[PBEsol on HSE06 geometries] silicon-I, aluminum–nickel defect pair (Al_Si–Niᵢ), charge 0, spin 1/2, about Cs symmetry, nucleus: Si with 4 Si at 2.34 to 2.36 Å, 4.48 Å from the atom with the most spin, mean of 2 alike: net spin on the atom (in its Voronoi cell) = 0.020 electrons